Simulation summary

At the DFT (r2SCAN) level, EuZnGe in P63/mmc shows a number of electrons in occupied 5d states per Eu atom of 1.7, an occupied Eu 5d band center relative to the Fermi level of -2.96 eV, a number of electrons in occupied 4f states per Eu atom of 6.8, an occupied Eu 4f band center relative to the Fermi level of -0.32 eV, a number of electrons in occupied 3d states per Zn atom of 9.9 and an occupied Zn 3d band center relative to the Fermi level of -7.56 eV.
According to r2SCAN shifted to the HSE06 gap, KYb(CO3)2 in C2/c has a n(589 nm) at 18° from c of 1.55, a refractive index at 589 nm in a direction 38° from the a axis of 1.67 and a nb(589 nm) of 1.70.
At the hybrid DFT (HSE06) level, AgSeO3 in P-1 shows a magnitude of the largest Ag magnetic moment within atomic spheres of 0.46 μ_B and a magnitude of the largest O magnetic moment within atomic spheres of 0.13 μ_B.
At the r2SCAN+rVV10 level, Ba4BiBr3 in Cmmm shows a product of resistivity and electron mean free path along the least favourable axis of 35.4 ×10⁻¹⁶ Ω m².
According to DFT (r2SCAN), TiIr4Al3 in I4/mmm has a mean Bader atomic volume of titanium of 8.4 Å3, a mean Bader atomic volume of iridium of 22.3 Å3 and a mean Bader atomic volume of aluminum of 4.4 Å3.
According to DFT (r2SCAN), K2ZnHfO4 in I-4 has a ΔEf of -2.40 eV/atom.
At the DFT (r2SCAN) level, Sc3Ni3In in Cmcm shows an optical absorption per unit volume of a small spherical particle in water between 400 and 700 nm of 17 μm²/μm³ and an optical absorption per unit volume of a small spherical particle in water between 700 and 1350 nm of 6.1 μm²/μm³.
According to r2SCAN+rVV10, CsYbS2 in R-3m has an ε2^inter(3 eV) of 1.6 and an ε2^inter(5 eV) of 3.3.
According to DFT (r2SCAN), Y2ScCSb in P4/mmm has a mean net atomic charge of Y from Bader analysis of 1.55 e, a mean net atomic charge of Sc from Bader analysis of 1.46 e, a mean net atomic charge of C from Bader analysis of -2.40 e and a mean net atomic charge of Sb from Bader analysis of -2.16 e.
At the DFT (r2SCAN) level, YMg4Pt in Pmma shows a product of resistivity and electron mean free path along the least favourable axis of 30.5 ×10⁻¹⁶ Ω m².
At the r2SCAN+U level, NaZr2VF11 in C2/m shows a mean Bader atomic volume of sodium of 8.4 Å3, a mean Bader atomic volume of zirconium of 9.5 Å3, a mean Bader atomic volume of vanadium of 10.6 Å3 and a mean Bader atomic volume of fluorine of 15.9 Å3.
At the DFT (r2SCAN) level, BaCa2CuF8 in P-1 shows a B/G of 2.47, a longitudinal speed of sound of 4.85 km/s, a shear sound velocity of 2.48 km/s, a vm of 2.78 km/s, a Debye temperature of 336 K and a lower limit of lattice thermal conductivity of 0.90 W m-1 K-1.
According to r2SCAN+rVV10, CsYIn2Cl6 in R3 has an EFG Vzz (Cs) of 7.68 ×10²¹ V/m², a quadrupole asymmetry parameter for cesium of 0.00, a size of the Cs NMR quadrupolar coupling CQ of 0.637 MHz, a highest nuclear quadrupole resonance frequency of cesium of 0.136 MHz, an EFG Vzz (Y) of -0.046 ×10²¹ V/m² and a quadrupole asymmetry parameter for yttrium of 0.00.
According to DFT (r2SCAN), FeNi12Si3 in P4/mmm has a minimum Ni–Ni interatomic distance of 2.44 Å, a minimum nickel–silicon bond distance d_min of 2.45 Å and a minimum iron–nickel bond distance d_min of 2.46 Å.
According to DFT (r2SCAN), VW5Mo2 in I4/mmm has a mean net atomic charge of V from Bader analysis of 0.87 e, a mean net atomic charge of W from Bader analysis of -0.19 e and a mean net atomic charge of Mo from Bader analysis of 0.05 e.
According to r2SCAN+U, LiNiO2 in P21/c has a Neel temperature of 20 K, a magnetic ordering temperature in the mean-field approximation of 28 K, a paramagnetic Curie–Weiss temperature of 1.6 K, a spin wave (SW) bandwidth WSW of 24 meV and a maximum magnon propagation speed of 5.4 km/s. Experimentally, LiNiO2 (R-3m) has a Curie-Weiss temperature of 30 K (slightly Ni-rich Li1-zNi1+zO2, z about 0.027; fit 50 K to room temperature, magnetic susceptibility).
According to DFT (r2SCAN), LaAg6Al2 in P4/mmm has a mean Bader atomic volume of lanthanum of 23.7 Å3, a mean Bader atomic volume of silver of 20.5 Å3 and a mean Bader atomic volume of aluminum of 15.1 Å3.
According to r2SCAN+rVV10 shifted to the HSE06 gap, TiTeSe4 in Imma has a zero-frequency electronic refractive index of 4.50, a high-frequency dielectric constant of 20.2, an index of refraction n for 589 nm light of 3.56, a long-wavelength refractive-index anisotropy of 0.400, a birefringence at a wavelength of 589 nm of 0.969 and a direct-transition absorption onset at α = 1 × 10⁴ cm⁻¹ of 0.83 eV.
According to r2SCAN+rVV10, RbKNbCl6 in P-31c has a mean Bader atomic volume of rubidium of 28.6 Å3, a mean Bader atomic volume of potassium of 21.9 Å3, a mean Bader atomic volume of niobium of 12.1 Å3 and a mean Bader atomic volume of chlorine of 34.5 Å3.
According to DFT (r2SCAN), TiVRu2 in Fm-3m has a total magnetic moment per atom of 0.00 μB per atom.
At the r2SCAN with spin–orbit coupling level, K4YAc3O8 in R-3m shows a hole-band spin splitting of 0.00 meV, a linear-in-k valence-band spin-splitting parameter of 0.00 eV Å, a spin-orbit-induced spin splitting in the conduction band of 0.00 meV and a conduction-band spin-splitting constant α of 0.00 eV Å.
At the DFT (r2SCAN) level, CaPd6Si4 in P-6m2 shows a λ at the reflectance dip of 560 nm and a dip reflectance of 44 %.
At the DFT (r2SCAN) level, Ca3Pd4Sn2P2 in P-3m1 shows a mean net atomic charge of Ca from Bader analysis of 1.40 e, a mean net atomic charge of Pd from Bader analysis of -0.71 e, a mean net atomic charge of Sn from Bader analysis of 0.31 e and a mean net atomic charge of P from Bader analysis of -0.98 e.
According to DFT (r2SCAN), Ba5CaZn4 in P4/mmm has a mean Bader atomic volume of barium of 33.7 Å3, a mean Bader atomic volume of calcium of 58.1 Å3 and a mean Bader atomic volume of zinc of 37.7 Å3.
At the DFT (r2SCAN) level, HfTi8 in I4/mmm shows an avg. Im ε_inter for λ from 800 to 2500 nm of 31.
At the DFT (r2SCAN) level, Ru-99 Moessbauer spectrometry of TaRu2Zn in P4/mmm shows a Ru Mössbauer isomer shift with respect to ruthenium metal of -0.27 mm/s, a signed quadrupole coupling constant (QCC) of Ru of -0.51 mm/s, an EFG Vzz (Ru) of -6.58 ×10²¹ V/m² and a quadrupole asymmetry parameter for ruthenium of 0.00.
According to DFT (r2SCAN), RhIrZnGe in F-43m has an atomic volume of 13.6 Å3/atom.
According to r2SCAN+U+rVV10, RbScTiBr6 in C2/c has an electron effective mass in a direction tilted 6 degrees from the a axis of 21 m_e, an electron m* (∥ b) of 31 m_e and a me* (6° from c*) of 41 m_e.
At the DFT (r2SCAN) level, BaYPd2Al4 in Amm2 shows a CIELAB lightness L* of 78, a CIELAB a* of -2, a CIE b* of 5 and a chroma in the CIE L*a*b* colour space of 5.
According to DFT (r2SCAN), La2NiGe3 in Fmmm has a minimum nickel–germanium bond distance d_min of 2.31 Å and a minimum lanthanum–germanium bond distance d_min of 3.24 Å.
At the DFT (r2SCAN) level, Ca3Cu2O4Cl2 in I4/mmm shows a C11 of 225 GPa, a C12 of 98.5 GPa, a C13 of 32.2 GPa, a C33 of 50.2 GPa, a C44 of 33.4 GPa and a C66 of 89.6 GPa.
At the DFT (r2SCAN) level, PdSnAs in P21/c shows an EFG Vzz (Sn) of -10.7 ×10²¹ V/m², a quadrupole asymmetry parameter for tin of 0.98, an EFG Vzz (As) of 13.0 ×10²¹ V/m², a quadrupole asymmetry parameter for arsenic of 0.19, a size of the As NMR quadrupolar coupling CQ of 97.9 MHz and a highest nuclear quadrupole resonance frequency of arsenic of 49.2 MHz.